When the hafnium titanium nitride HfTiN2 (C2/m, monoclinic) ((001) biaxial strain, ε = +1.6%) is calculated with PBE, the calculated band gap is 0.0 eV. We ran GW (G0W0@LDA) on Ba2SeS (P4/mmm) (+2.4% biaxial strain in the (001) plane) and found that its calculated band gap is 3.2 eV. We ran AM05 on the zirconium nitride Zr3N (P6322, hexagonal) and found that its calculated band gap is 0.0 eV. When HfRuP (P-62m) (-3% biaxial strain in the (11-20) plane) is calculated with PBEsol, the calculated band gap is 0.0 eV. Measurements on unstrained HfRuP (hexagonal Fe2P type, P-62m) find a band gap of 0 eV (a metal, no gap).